Compound  Symmetry  Case  Functional  Result
NiSi (nickel monosilicide)  Pnma  nickel-site scandium (Sc_Ni)  DFT-r2SCAN  Bader charge on Sc 1.40 e; Sc magnetic moment 0 μ_B; relaxation volume ΔV_rel 13.7 Å^3; d_min(Sc-Si) 2.50 Å; d_min(Sc-Ni) 2.59 Å
wurtzite AlN  P63mc  Ge on Al's site next to Sc on Al's site, charge +1, atom: Sc with 4 N at 2.03 to 2.08 Å, part of the defect  DFT-r2SCAN  ground-state Bader charge of Sc 1.86 e